alpha-Al2O3 (space group R-3c), Se on O's site, net spin 1 μB at charge +3 and 0 μB at charge +2, in a metastable form at charge +3 and +2
functional: DD-r2SCAN
remark: one charge is never the lowest (negative U)
mass-weighted displacement ΔQ between the charge states (+3/+2): 8.71 amu^½ Å
largest displacement of an atom between the charge states (+3/+2): 0.97 Å

a-SiO$_{2}$ on a-InGaZnO$_{4}$ (model 2), O atom (bonded to 2 Ga at 1.93 to 1.99 Å and 2 Zn at 2.11 Å; 3.9 Å from the defect's centre; 3.9 Å into the amorphous InGaZnO4 from the interface) at N on O's site with added H (charge 0; 0.6 Å into the amorphous InGaZnO4 from the interface) in a stack
functional: PBEsol ΔSCF on HSE06 geometries
remark: atoms' shifts narrowly missed their lab check; one small model of the interface
core-level O 1s binding-energy shift (relative to the mean line inside the amorphous InGaZnO4 without the defect): 0.64 eV
initial-state part of the O 1s shift (relative to the mean line inside the amorphous InGaZnO4 without the defect): 0.74 eV
final-state (screening) part of the O 1s shift (relative to the mean line inside the amorphous InGaZnO4 without the defect): -0.10 eV

c-BN, B-site La, neutral point defects, number density 1·10²⁰ cm⁻³
functional: PBEsol (partly with r2SCAN force constants) + T-matrix and Boltzmann transport
remark: the same calculation in r2SCAN missed its lab check; from a small supercell, whose images affect the defect strongly
reduction of the lattice thermal conductivity at 300 K: 70 %
added thermal resistivity at 300 K: 2.7 m K/kW

Hf (space group P6$_{3}$/mmc), extrinsic (extra-plane) stacking fault on (0001)
functional: r2SCAN
remark: rough
expansion normal to the fault: 0.15 Å

NiCl$_{2}$(10$\bar{1}$4), reaction Ni* + 2 Cl* + 2 Htfac(g) → Ni vacancy + Ni(tfac)2(g) + 2 HCl(g) (tfac = trifluoroacetylacetonate) at a top Ni atom (originally bonded to 5 Cl), 1.44 nm² surface cell
functional: rev-vdW-DF2//r2SCAN+rVV10
remark: r2SCAN+rVV10 missed its lab check on which materials etch; another spin state is close in energy
overall reaction energy per atom removed: 1.82 eV

N_O in low-density a-InGaZnO$_{4}$ (5.24 g/cm³), at an O position whose bonds measured 1.99 and 2.00 Å to Zn and 2.05 and 2.16 Å to In before the defect was created
functional: HISS
remark: a learned potential made the glass; not checked against measurements, and a related check on crystals missed; one site in one model
reaction energy of filling the O vacancy (negative if favourable) (from ½N2, charge 0 when empty and -1 when filled, Fermi level at the conduction band minimum): -0.03 eV
reaction energy of filling the O vacancy (negative if favourable) (from ½N2, charge +2 when empty and -1 when filled, Fermi level at the conduction band minimum): -1.37 eV

clean monoclinic HfO$_{2}$($\bar{1}$11) slab, C atom (bonded to 3 H and C; one of 2 alike) of intact adsorbed ZnEt2, adsorption density 0.76 nm⁻²
functional: PBEsol ΔSCF on r2SCAN+rVV10 geometries
remark: its lab check passed, but had no case like this
core-level C 1s binding energy (from the vacuum level of the adsorbate-free surface, calibrated to one measured line): 289.77 eV

Ta$_{2}$Be (space group I4/mcm)
functional: TASK
remark: not checked against measurements
product ρλ of resistivity and mean free path (constant mean free path, along a): 14.3 ×10⁻¹⁶ Ω m²
product ρλ of resistivity and mean free path (constant mean free path, along c): 9.57 ×10⁻¹⁶ Ω m²
product ρλ of resistivity and mean free path (constant mean free path, averaged over directions): 12.3 ×10⁻¹⁶ Ω m²

amorphous indium zinc oxide with an atomic In:Zn ratio of 1:5, Zn atom (neighbours O at 1.95, 2.01, 2.04 and 2.05 Å; nearest metal Zn at 2.78 Å; 2.26 Å from the defect) at an O vacancy holding one H (charge 0; as H on metal; the missing O was bonded to 1 In and 2 Zn; nearest metals In at 1.7 Å, Zn at 2.2 Å, Zn at 2.5 Å, Zn at 2.6 Å and Zn at 3.1 Å)
functional: LAK on r2SCAN geometries
remark: a learned potential made the glass; this form is never the stable one in HSE06
net s spin on the atom (in its PAW sphere): -0.001 electrons
net p spin on the atom (in its PAW sphere): -0.001 electrons
net d spin on the atom (in its PAW sphere): 0.002 electrons

the reaction SiH2N(CH3)2* → SiHN(CH3)2* + H* on Ni-terminated δ-Ni2Si(100) (axes b < a < c)
functional: rev-vdW-DF2
remark: this method missed its lab check
activation barrier from the adsorbed reactant: 0.25 eV

the reaction SiH2F* → SiHF* + H* on Rh(211)
functional: harmonic transition-state theory on r2SCAN+rVV10//rev-vdW-DF2
remark: the same calculation in rev-vdW-DF2 missed its lab check on barriers; a bond is so stretched that an adsorbate may be little more than its pieces; the slab's lower magnetic state isn't used
log10 of the forward rate constant in s⁻¹ (200 °C): 13.0
log10 of the forward rate constant in s⁻¹ (300 °C): 13.0
log10 of the forward rate constant in s⁻¹ (400 °C): 13.0

gas-phase DEA reaction CH$_{2}$I$_{2}$ + e⁻ → CH$_{2}$I⁻ + I
functional: CCSD(T)//ωB97X-D3(BJ)
remark: not checked against measurements
thermochemical threshold energy at 0 K: 0.98 eV

Si(111) with every top Si atom bearing a single F, etch step (*Si)3Si• + CH2F2(g) → (*Si)3SiF + CH2F(g) (the dangling bond taking F from CH2F2), 1.15 nm² surface cell
functional: r2SCAN+rVV10
remark: its electronic state is in doubt
Si-F distance at the transition state (a bond that the reaction forms): 1.80 Å
F-C distance at the transition state (a bond that the reaction breaks): 1.72 Å
lower bound on the transition state's imaginary frequency: 661 cm-1

single Ge-for-Rh substitution 0.8 Å deep in Si-terminated RhSi(011) (MnP prototype), c > a > b cell setting, Ge does not stay on the site when relaxed
functional: BEEF-vdW on rescaled rev-vdW-DF2 geometries
remark: the same calculation in rev-vdW-DF2 missed its lab check on pure metals; metastable, as the impurity lies lower away from the site; reference state: a whole plane shifted sideways, so it may depend on the slab's size; reference state: metastable, as a structure with a displaced host atom lies lower
segregation energy (from the like site 3.3 Å deep, negative if this site is favored): -0.96 eV

adsorbed HF on clean AlN(10$\bar{1}$0), coverage 1.08 per nm², reacted: split into F (on Al) and H (on N), 1 F-H bond opened
functional: r2SCAN+rVV10
remark: not checked against measurements
reactive adsorption energy from the gas (negative if exothermic): -3.68 eV

β-Si3N4(0001) with 6.0 NH2 and 6.0 NH per nm², Cl atom (in Cl4H5HfN3Ta; bonded to Ta; Cl-Ta 2.40 Å) of the adsorbed product of the step Hf-N-H* + TaCl5 → Hf-N-TaCl4* + HCl (earlier: HfCl4 binds at N-H and loses Cl as HCl, then NH3 replaces the grafted group's Cl with NH2, releasing HCl (three times)), coverage 0.67 per nm²
functional: HSE06 ΔSCF on r2SCAN+rVV10 geometries
remark: its lab check passed, but had no case like this; the product may have lower forms
core-level Cl 2p3/2 binding energy (from the vacuum level of the adsorbate-free surface, calibrated to one measured line): 201.26 eV

HfZrO4 (space group P21), Ta on Zr's site, an ordered alloy, with the pure elements as reservoirs
functional: rev-vdW-DF2 with HSE06 band edges
remark: not checked against measurements
formation energy with Fermi level in mid gap: 1.54 eV
most stable charge with Fermi level in mid gap: 1 e

reaction TiCpCl3* → TiCpCl2* + Cl* on Si-terminated C49-TiSi2(021) (axes a < c < b)
functional: harmonic transition-state theory on RPBE//rev-vdW-DF2
remark: the surface itself rearranges; DFT didn't follow the whole path
log10 of the backward rate constant in s⁻¹ (300 °C, per site at unit coverages): 0.6

aqueous Si–Si hydrolysis of the silicon model cluster SiH(OH)$_{2}$–SiH$_{3}$, 3 additional explicit water molecules, pure water, direct pathway without an adduct
functional: ωB97M-V/C-PCM//B3LYP-D4
remark: this method missed its lab check
Gibbs energy of the reactant complex relative to the separated reactants (25 °C): 9.5 kJ/mol
Gibbs energy of the first transition state relative to the separated reactants (Si-O forms, Si-Si breaks and H transfer, 25 °C): 101.3 kJ/mol
Gibbs energy of the intermediate relative to the separated reactants (with the bond broken and a new group on the center, 25 °C): 78.8 kJ/mol
Gibbs energy of the product complex relative to the separated reactants (25 °C): -105.0 kJ/mol

clean Cu(111) surface, reaction Hf(NEtMe)4 → C12H31HfN4* + H* (by C-H scission; Hf(NEtMe)4 = tetrakis(ethylmethylamido)hafnium) at a full inhibitor layer of acetic acid (bound by AcOH → C2H3O2* + ½ H2; 6.7 per nm²), less one molecule per cell,, 1.48 nm² supercell, gas pressure 10 Pa
functional: transition-state theory on rev-vdW-DF2//r2SCAN+rVV10
remark: not checked against measurements; a product has no bond to the surface, and might desorb; an unconfirmed saddle; assumes that the H is carried off; the inhibitors move aside, over an unknown barrier; with estimated vibrations
log10 of the net rate per site in s⁻¹, ignoring competing reactions (150 °C): -14.6
log10 of the net rate per site in s⁻¹, ignoring competing reactions (250 °C): -12.6
log10 of the net rate per site in s⁻¹, ignoring competing reactions (350 °C): -11.2

WCl5 adsorbed on bare anatase TiO2(101), coverage 0.86 per nm², intact
functional: HSE06-D3//r2SCAN+rVV10
remark: not checked against measurements
adsorption energy (negative if bound): -2.53 eV

amorphous In-Ga-Zn-O (In:Ga:Zn = 2:1:2), H atom (neighbours Zn at 1.70 Å (which has 4 O); nearest O at 2.32 and 2.50 Å) with the most spin in its sphere at interstitial H (charge 0; as H on metal; nearest metals Zn at 1.7 Å, Zn at 2.8 Å, Ga at 2.9 Å, In at 3.2 Å and In at 3.3 Å)
functional: HSE06 on r2SCAN geometries
remark: a learned potential made the glass; the structure isn't a minimum in HSE06; this form is never the stable one in HSE06
net s spin on the atom (in its PAW sphere): 0.280 electrons

the gas-phase ion-pair formation e⁻ + VO(NH2)3 → V(NH2)3⁺ + O⁻ + e⁻
functional: ωB97M-V//ωB97X-D3(BJ)
remark: not checked against measurements; unsure, as CCSD(T) disagrees
thermochemical threshold energy at 0 K: 11.47 eV

the gas-phase dissociative electron attachment e⁻ + AsH2(iPr) → AsH(iPr) + H⁻
functional: PBE0-D3(BJ)//ωB97X-D3(BJ)
remark: not checked against measurements
thermochemical threshold energy at 0 K: 2.41 eV

bixbyite In2O3 (space group Ia-3), Ca on In's site, charge 0, spin 1/2, on the In site with 6 O at a mean 2.18 Å, about C1 symmetry, nucleus: In with 6 O at 2.13 to 2.29 Å, 4.83 Å from the atom with the most spin
functional: DD-PBE0 on HSE06 geometries
remark: a lower, rearranged state exists
quadrupole coupling eQVzz/h of ¹¹⁵In: -97.9 MHz
net spin on the atom (in its Voronoi cell): 0.000 electrons

cubic Y2O3 (space group Ia-3), Si on Y's site, charge -1, C1 symmetry, local vibrational mode: the highest of 3
functional: RPBE at r2SCAN's lattice
remark: its lab check passed, but had no case like this
harmonic wavenumber: 737 cm-1

gas-phase silylation reaction NbCl$_{5}$ + SiH$_{4}$ → Nb(SiH$_{3}$)Cl$_{4}$ + HCl
functional: transition-state theory with Eckart tunneling on PBE0-D3(BJ)//ωB97X-D3(BJ)
remark: not checked against measurements
log10 of the rate constant in cm³ molecule⁻¹ s⁻¹ (100 °C, high-pressure limit): -28.0
log10 of the rate constant in cm³ molecule⁻¹ s⁻¹ (200 °C, high-pressure limit): -24.7
log10 of the rate constant in cm³ molecule⁻¹ s⁻¹ (300 °C, high-pressure limit): -22.6
log10 of the rate constant in cm³ molecule⁻¹ s⁻¹ (400 °C, high-pressure limit): -21.0

bulk CuCl2 (space group C2/m), etch reaction CuCl2(s) + 2 H2(g) → CuH2(g) + 2 HCl(g)
functional: rev-vdW-DF2//r2SCAN+rVV10
remark: only r2SCAN+rVV10 has a lab check's verdict
overall reaction energy per atom removed: 3.94 eV

clean W(110) surface, Cl atom (in ClMo; bonded to Mo, and to 2 W of the surface) of the adsorbed product of the step MoCl3* → MoCl2* + Cl* (earlier: MoCl5 dissociates at its bond to Cl, then the fragment gives Cl to the face), adsorption density 0.88 nm⁻²
functional: r2SCAN+rVV10
remark: one Cl had left the Mo atom beforehand, which the equation doesn't show; the product may have lower forms
bond length Cl-Mo: 2.66 Å
shortest bond length Cl-W (to the surface): 2.61 Å
longest bond length Cl-W (to the surface): 2.71 Å
height above the adsorbate-free surface's top heavy atom: 2.3 Å

bare Ru(0001) surface, ordered monolayer of the alkyne C6H10 (R-C≡CH → RCC* + ½ H2, R = butyl)
functional: r2SCAN+rVV10 on rev-vdW-DF2 geometries
remark: this kind of calculation missed its lab check
packing density with the lowest energy per molecule (out of 3.97, 4.54 and 5.29): 3.97 molecules/nm²

WSi$_{2}$ (space group I4/mmm), structure type C11b, tensile axis [100], superposed hydrostatic tension held at 2 GPa, other stresses relaxed, hydrostatic state taken as zero stress and strain
functional: r2SCAN
strain enthalpy (at 1% tensile strain): 1.7 meV/atom
strain enthalpy (at 2.5% tensile strain): 10.3 meV/atom
strain enthalpy (at 5% tensile strain): 39.1 meV/atom
strain enthalpy (at 7.5% tensile strain): 83.4 meV/atom
strain enthalpy (at 10% tensile strain): 140.8 meV/atom
strain enthalpy (at 12.5% tensile strain): 209.3 meV/atom

L12 LuPt$_{3}$ (space group Pm$\bar{3}$m), at the r2SCAN equilibrium geometry
functional: LAK + Boltzmann transport with a constant relaxation time
remark: the same calculation in r2SCAN missed its lab check on Hall coefficients for a constant mean free path
ordinary weak-field Hall coefficient at 295 K (negative if electron-like): 2.41 ×10⁻¹⁰ m³/C